Q: What does RPBE//r2SCAN+rVV10 give for the removal of one surface atom as GeF4(g) on mixed H/F-terminated Ge(111), made from the one-H-per-top-Ge-atom surface by replacing 7.2 H per nm² with F (periodic surface cell, 1.25 nm² in area) (remark: not checked against measurements; an upper bound)?
A: The removal energy (at the easiest site found, with any ligands taken from the surface) is 2.31 eV.